First-principles data

The point defect Pb_Li in Li2Na2O4Ru [C2/m, #12] (1 out of 6) was studied in optPBE-vdW (remark: not the ground state; doubtful: the moment doesn't fit the electron count, so bands are partly filled on this k-mesh), where its calculated widest gap near the Fermi level equals 0.559 eV and its calculated gap between filled and empty levels equals 0.000 eV. Within hybrid DFT (HSE06), the (11-20) surface of PbMn2Cl6 [P-31m] (9.7 Å film) is found to have an ionization energy of 7.4 eV. Within DFT (r2SCAN), the point defect H_O (site 4 of 8) in silicon dioxide [C2/m, #12] (1 out of 24) is found to have a net spin moment of the cell of 1 μB and a largest spin moment on one atom of 0.097 μB. Within DFT (LDA), the neutral point defect V_O (site 1 of 4) in GeO8Sn6 [P6_3mc, #186] (vs. pure elements, 30 atoms/cell) (remark: doubtful: it includes the strain energy of another functional's geometry) is found to have a formation energy of 4.2 eV. Within DFT (r2SCAN), the (110) surface of Sc4HfPd5 [P4/mmm] (9.2 Å film) is found to have a mean distance to the nearest neighbour of 2.727 Å, a distance between the film's outermost nuclei of 7.149 Å and a shortest distance between two atoms of 2.659 Å. Within M06-2X, the neutral point defect S_i in ordered Hf0.5Ti0.5S2 [P2_1/m, #11] (36 atoms per supercell) is found to have a calculated widest gap near the Fermi level of 3.728 eV and a calculated gap between filled and empty levels of 3.728 eV. Within PET-OMat-S (machine-learned potential), CoGaGe [F-43m, #216] is found to have a longitudinal speed of sound in a polycrystal of 4.694 km/s, a transverse speed of sound in a polycrystal of 2.249 km/s and an elastic Debye temperature of 304.7 K. Within HSEsol, a sheet of Li2PdBr6 [P-31m] (1 layer) is found to have an electron affinity of 5.6 eV.